InAs (space group F-43m) doped with Sc to 1.1×10²¹ cm⁻³ (6.25% substitution of In) (periodic array of neutral dopants, at the undoped r2SCAN+rVV10 lattice, no spin-orbit coupling) was studied in LAK on r²SCAN geometries (remark: not checked against measurements), where its number of free carriers each dopant contributes to the host bands equals 0.00.
Within LAK on r²SCAN geometries, tetragonal SnO$_2$ (P42/mnm) doped with 5.7×10²⁰ cm⁻³ Zr (2.08% of the Sn sites) (periodic array of neutral dopants, at the undoped r2SCAN lattice, no spin-orbit coupling) (remark: not checked against measurements) is found to have a number of free carriers each dopant contributes to the host bands of 0.00.
SiGe (F-43m) with Sn on 3.12% of the Si sites (7.3×10²⁰ cm⁻³) (ordered alloy, periodic array of neutral dopants, at the undoped r2SCAN lattice, no spin-orbit coupling) was studied in HSE06 on r²SCAN geometries (remark: not checked against measurements), where its number of free carriers each dopant contributes to the host bands equals 0.00, its theoretical E$_g$ (undoped host) equals 1.091 eV and its theoretical lowest unoccupied minus highest occupied band energy in the doped supercell over the k-point set equals 1.055 eV.
tetragonal SnO$_2$ (P42/mnm) doped with 8.6×10²⁰ cm⁻³ Ce (3.12% of the Sn sites) (periodic array of neutral dopants, at the undoped r2SCAN lattice, no spin-orbit coupling) was studied in HSE06 on r²SCAN geometries (remark: not checked against measurements), where its number of free carriers each dopant contributes to the host bands equals 0.00, its theoretical E$_g$ (undoped host) equals 2.827 eV and its theoretical lowest unoccupied minus highest occupied band energy in the doped supercell over the k-point set equals 3.015 eV.
Within LAK on r²SCAN geometries, heavily doped InGaZnO$_4$ (R3m) in which 1.4×10²¹ magnesium atoms per cm³ replace 11.1% of the zinc atoms (crystal with Ga and Zn in separate layers, periodic array of neutral dopants, at the undoped r2SCAN lattice, no spin-orbit coupling) (remark: not checked against measurements) is found to have a number of free carriers each dopant contributes to the host bands of 0.00.
Within HSE06 on r²SCAN geometries, P63mc ZnO containing 2.6×10²¹ cm⁻³ of Se_O substitutional defects (6.25% of O sites) (periodic array of neutral dopants, at the undoped r2SCAN lattice, no spin-orbit coupling) (remark: not checked against measurements) is found to have a number of free carriers each dopant contributes to the host bands of 0.00, a theoretical E$_g$ (undoped host) of 2.514 eV and a theoretical lowest unoccupied minus highest occupied band energy in the doped supercell over the k-point set of 1.705 eV.
N-substituted GaAs (F-43m, 1.56% N occupancy on the As site, 3.4×10²⁰ cm⁻³) (periodic array of neutral dopants, at the undoped r2SCAN lattice, no spin-orbit coupling) was studied in r²SCAN (remark: not checked against measurements), where its number of free carriers each dopant contributes to the host bands equals 0.00.
Si3Ge (P-4m2) with C on 3.12% of the Ge sites (3.8×10²⁰ cm⁻³) (ordered alloy, periodic array of neutral dopants, at the undoped r2SCAN lattice, no spin-orbit coupling) was studied in TASK on r²SCAN geometries (remark: not checked against measurements), where its number of free carriers each dopant contributes to the host bands equals 0.00.
Within r²SCAN, 3C-SiC (F-43m) with Ge on 3.12% of the C sites (1.5×10²¹ cm⁻³) (periodic array of neutral dopants, at the undoped r2SCAN lattice, no spin-orbit coupling) (remark: not checked against measurements) is found to have a number of free carriers each dopant contributes to the host bands of 0.00.
Within LAK on r²SCAN geometries, β-Ga2O3 (C2/m) with Y on 4.17% of the Ga sites (1.6×10²¹ cm⁻³) (periodic array of neutral dopants, site beside 6 O, at the undoped r2SCAN lattice, site symmetry m, no spin-orbit coupling) (remark: not checked against measurements) is found to have a number of free carriers each dopant contributes to the host bands of 0.00.
InGaZnO4 (R3m) with Ti on 11.1% of the In sites (1.4×10²¹ cm⁻³) (crystal with Ga and Zn in separate layers, periodic array of neutral dopants, at the undoped r2SCAN lattice, no spin-orbit coupling) was studied in HSE06 on r²SCAN geometries (remark: not checked against measurements; one dopant per cell can't show mixed charge states), where its number of free carriers each dopant contributes to the host bands equals 0.00.
InGaZnO4 (R3m) with Sb on 11.1% of the Ga sites (1.4×10²¹ cm⁻³) (crystal with Ga and Zn in separate layers, periodic array of neutral dopants, at the undoped r2SCAN lattice, no spin-orbit coupling) was studied in TASK on r²SCAN geometries (remark: not checked against measurements; one dopant per cell can't show mixed charge states), where its number of free carriers each dopant contributes to the host bands equals 0.00.
Within HSE06 on r²SCAN geometries, SiGe (space group F-43m) doped with C to 1.5×10²¹ cm⁻³ (6.25% substitution of Si) (ordered alloy, periodic array of neutral dopants, at the undoped r2SCAN lattice, no spin-orbit coupling) (remark: not checked against measurements) is found to have a number of free carriers each dopant contributes to the host bands of 0.00 and a theoretical E$_g$ (undoped host) of 1.091 eV.
heavily doped Si (Fd-3m) with N substituting for 0.781% of the host atoms (3.9×10²⁰ cm⁻³) (periodic array of neutral dopants, at the undoped r2SCAN lattice, site symmetry 3m, no spin-orbit coupling) was studied in LAK on r²SCAN geometries (remark: not checked against measurements; another form is close in energy, and other methods may prefer it; one dopant per cell can't show mixed charge states), where its number of free carriers each dopant contributes to the host bands equals 0.00.
Within TASK on r²SCAN geometries, heavily doped Si (Fd-3m) with C substituting for 0.463% of the host atoms (2.3×10²⁰ cm⁻³) (periodic array of neutral dopants, at the undoped r2SCAN lattice, no spin-orbit coupling) (remark: not checked against measurements) is found to have a number of free carriers each dopant contributes to the host bands of 0.00.
In$_2$O$_3$ (cubic, Ia-3) with 6.25% Al occupancy of the In sublattice (1.9×10²¹ cm⁻³) (periodic array of neutral dopants, site beside 6 O, at the undoped r2SCAN lattice, site symmetry -3, no spin-orbit coupling) was studied in LAK on r²SCAN geometries (remark: not checked against measurements; another form is close in energy, and other methods may prefer it), where its number of free carriers each dopant contributes to the host bands equals 0.00.
Se-doped β-Ga$_2$O$_3$ (C2/m, 2.78% of O sites substituted, 1.6×10²¹ cm⁻³) (periodic array of neutral dopants, site beside 3 Ga (1 of them tetrahedral), at the undoped r2SCAN lattice, no spin-orbit coupling) was studied in TASK on r²SCAN geometries (remark: not checked against measurements), where its number of free carriers each dopant contributes to the host bands equals 0.00.
Within LAK on r²SCAN geometries, Al-doped 4H-SiC (P6₃mc, 3.0×10²¹ cm⁻³, 6.25% of C sites substituted) (periodic array of neutral dopants, site beside 4 Si (hexagonal), at the undoped r2SCAN lattice, site symmetry 3m, no spin-orbit coupling) (remark: not checked against measurements; another form is close in energy, and other methods may prefer it; one dopant per cell can't show mixed charge states) is found to have a number of free carriers each dopant contributes to the host bands of 0.00.
Ge-doped 3C-SiC (F-43m) with 3.12% of the Si sites substituted (1.5×10²¹ cm⁻³) (periodic array of neutral dopants, at the undoped r2SCAN lattice, no spin-orbit coupling) was studied in HSE06 on r²SCAN geometries (remark: not checked against measurements), where its number of free carriers each dopant contributes to the host bands equals 0.00, its theoretical E$_g$ (undoped host) equals 2.223 eV and its theoretical lowest unoccupied minus highest occupied band energy in the doped supercell over the k-point set equals 2.233 eV.
N-substituted SiGe (F-43m, 3.7% N occupancy on the Ge site, 8.7×10²⁰ cm⁻³) (ordered alloy, periodic array of neutral dopants, at the undoped r2SCAN lattice, site symmetry 3m, no spin-orbit coupling) was studied in TASK on r²SCAN geometries (remark: not checked against measurements; another form is close in energy, and other methods may prefer it; one dopant per cell can't show mixed charge states), where its number of free carriers each dopant contributes to the host bands equals 0.00.
Within LAK on r²SCAN geometries, In-doped β-Ga$_2$O$_3$ (C2/m, 8.33% of Ga sites substituted, 3.2×10²¹ cm⁻³) (periodic array of neutral dopants, site beside 6 O, at the undoped r2SCAN lattice, no spin-orbit coupling) (remark: not checked against measurements) is found to have a number of free carriers each dopant contributes to the host bands of 0.00.
P63mc ZnO containing 1.2×10²¹ cm⁻³ of Cd_Zn substitutional defects (2.78% of Zn sites) (periodic array of neutral dopants, at the undoped r2SCAN lattice, no spin-orbit coupling) was studied in LAK on r²SCAN geometries (remark: not checked against measurements), where its number of free carriers each dopant contributes to the host bands equals 0.00.
SiGe (F-43m) with Pb on 3.12% of the Si sites (7.3×10²⁰ cm⁻³) (ordered alloy, periodic array of neutral dopants, at the undoped r2SCAN lattice, no spin-orbit coupling) was studied in LAK on r²SCAN geometries (remark: not checked against measurements), where its number of free carriers each dopant contributes to the host bands equals 0.00.
heavily doped Ge (Fd-3m) with Si substituting for 1.85% of the host atoms (8.1×10²⁰ cm⁻³) (periodic array of neutral dopants, at the undoped r2SCAN lattice, no spin-orbit coupling, conduction band edge taken at L) was studied in LAK on r²SCAN geometries (remark: not checked against measurements), where its number of free carriers each dopant contributes to the host bands equals 0.00.
Si3Ge (P-4m2) with Sn on 0.694% of the Si sites (2.5×10²⁰ cm⁻³) (ordered alloy, periodic array of neutral dopants, site beside 2 Si and 2 Ge, at the undoped r2SCAN lattice, site symmetry mm2, no spin-orbit coupling) was studied in TASK on r²SCAN geometries (remark: not checked against measurements; another form is close in energy, and other methods may prefer it), where its number of free carriers each dopant contributes to the host bands equals 0.00.
Within HSE06 on r²SCAN geometries, SnO2 (P42/mnm) with Mo on 6.25% of the Sn sites (1.7×10²¹ cm⁻³) (periodic array of neutral dopants, at the undoped r2SCAN lattice, no spin-orbit coupling) (remark: not checked against measurements; one dopant per cell can't show mixed charge states) is found to have a number of free carriers each dopant contributes to the host bands of 0.00.
Sn-substituted SiGe (F-43m, 3.7% Sn occupancy on the Si site, 8.7×10²⁰ cm⁻³) (ordered alloy, periodic array of neutral dopants, at the undoped r2SCAN lattice, no spin-orbit coupling) was studied in TASK on r²SCAN geometries (remark: not checked against measurements), where its number of free carriers each dopant contributes to the host bands equals 0.00.
nitrogen-doped 4H-SiC (P6_3mc) with [N_Si] = 7.6×10²⁰ cm⁻³ (1.56% of that sublattice) (periodic array of neutral dopants, site beside 4 C (quasi-cubic), at the undoped r2SCAN lattice, site symmetry m, no spin-orbit coupling) was studied in r²SCAN (remark: not checked against measurements; another form is close in energy, and other methods may prefer it; one dopant per cell can't show mixed charge states), where its number of free carriers each dopant contributes to the host bands equals 0.00.
In-doped 4H-SiC (P6₃mc, 1.0×10²¹ cm⁻³, 2.08% of C sites substituted) (periodic array of neutral dopants, site beside 4 Si (hexagonal), at the undoped r2SCAN lattice, site symmetry 3m, no spin-orbit coupling) was studied in r²SCAN (remark: not checked against measurements; another form is close in energy, and other methods may prefer it; one dopant per cell can't show mixed charge states), where its number of free carriers each dopant contributes to the host bands equals 0.00.
Within TASK on r²SCAN geometries, ZnO (P63mc) with Sn on 2.78% of the Zn sites (1.2×10²¹ cm⁻³) (periodic array of neutral dopants, at the undoped r2SCAN lattice, no spin-orbit coupling) (remark: not checked against measurements; one dopant per cell can't show mixed charge states) is found to have a number of free carriers each dopant contributes to the host bands of 0.00.
Within HSE06 on r²SCAN geometries, tin-doped 4H-SiC (P6_3mc) with [Sn_C] = 7.6×10²⁰ cm⁻³ (1.56% of that sublattice) (periodic array of neutral dopants, site beside 4 Si (hexagonal), at the undoped r2SCAN lattice, site symmetry 3m, no spin-orbit coupling) (remark: not checked against measurements; another form is close in energy, and other methods may prefer it) is found to have a number of free carriers each dopant contributes to the host bands of 0.00.
SiGe (space group F-43m) doped with Pb to 1.5×10²¹ cm⁻³ (6.25% substitution of Si) (ordered alloy, periodic array of neutral dopants, at the undoped r2SCAN lattice, no spin-orbit coupling) was studied in TASK on r²SCAN geometries (remark: not checked against measurements), where its number of free carriers each dopant contributes to the host bands equals 0.00.